{"formula": "WMo2", "sg": "Fmmm", "xc": "LDA", "near-Fermi-level density of states (DOS, window half-width ≈ 0.2 eV) [states/eV per atom]": 0.584}
{"formula": "MgAl4", "sg": "R-3m", "case": "(10-11)-oriented surface, 5.0 Å thin film", "xc": "LDA", "remark": "doubtful", "near-Fermi-level density of states (DOS, window half-width ≈ 0.2 eV) [states/eV per atom]": 0.471}
{"formula": "ε-Cu3Sn", "sg": "Pmmn", "xc": "PBE", "near-Fermi-level density of states (DOS, window half-width ≈ 0.2 eV) [states/eV per atom]": 0.259}
{"formula": "FeCu", "sg": "P4/mmm", "case": "(110)-oriented surface, 5.2 Å thin film", "xc": "PBE", "near-Fermi-level density of states (DOS, window half-width ≈ 0.2 eV) [states/eV per atom]": 1.017, "spin polarization around the Fermi energy [%]": -65.55, "maximum local spin moment [μ_B]": 3.085}
{"formula": "L1₀-ordered AuAg", "case": "(101)-oriented surface, 12.0 Å thin film", "xc": "PW91", "near-Fermi-level density of states (DOS, window half-width ≈ 0.2 eV) [states/eV per atom]": 0.291}
{"formula": "epsilon-Au3In", "case": "(100)-oriented surface, 9.4 Å thin film", "xc": "PBE", "near-Fermi-level density of states (DOS, window half-width ≈ 0.2 eV) [states/eV per atom]": 0.420}
{"formula": "PtAgCu3", "sg": "R3m", "xc": "r2SCAN", "near-Fermi-level density of states (DOS, window half-width ≈ 0.2 eV) [states/eV per atom]": 0.326}
{"formula": "Ru2PAs", "sg": "Pmn21", "case": "(010) surface, 16.9 Å film", "xc": "PW91", "near-Fermi-level density of states (DOS, window half-width ≈ 0.2 eV) [states/eV per atom]": 0.747}
{"formula": "orthorhombic MnP", "sg": "Pnma", "case": "(001)-oriented surface, 5.8 Å thin film", "xc": "PBE", "near-Fermi-level density of states (DOS, window half-width ≈ 0.2 eV) [states/eV per atom]": 0.824, "spin polarization around the Fermi energy [%]": -37.17, "maximum local spin moment [μ_B]": 2.287}
{"formula": "SnCuO2", "sg": "P4mm", "case": "sheet, 1 layer", "xc": "PBE+D3(BJ)", "near-Fermi-level density of states (DOS, window half-width ≈ 0.2 eV) [states/eV per atom]": 0.232}
{"formula": "BaNiS2", "sg": "P4/nmm", "xc": "PBEsol", "remark": "doubtful", "near-Fermi-level density of states (DOS, window half-width ≈ 0.2 eV) [states/eV per atom]": 0.496}
{"formula": "In2NSb", "sg": "R3m", "xc": "PBEsol", "near-Fermi-level density of states (DOS, window half-width ≈ 0.2 eV) [states/eV per atom]": 0.356, "mean Fermi speed [10⁵ m/s]": 5.178}
{"formula": "monoclinic NaNiO2", "case": "(100)-oriented surface, 10.1 Å thin film", "xc": "PBEsol", "near-Fermi-level density of states (DOS, window half-width ≈ 0.2 eV) [states/eV per atom]": 0.239, "maximum local spin moment [μ_B]": 0.691}
{"formula": "2H-TaS2", "case": "ultrathin sheet, layer count 2", "xc": "LDA", "near-Fermi-level density of states (DOS, window half-width ≈ 0.2 eV) [states/eV per atom]": 0.750}
{"formula": "InBi", "sg": "P4/nmm", "case": "(100)-oriented surface, 4.9 Å thin film", "xc": "PBE", "remark": "doubtful", "near-Fermi-level density of states (DOS, window half-width ≈ 0.2 eV) [states/eV per atom]": 0.228}
{"formula": "HfTiN2", "sg": "P4/mmm", "case": "(110)-oriented surface, 8.8 Å thin film", "xc": "LDA", "near-Fermi-level density of states (DOS, window half-width ≈ 0.2 eV) [states/eV per atom]": 0.490}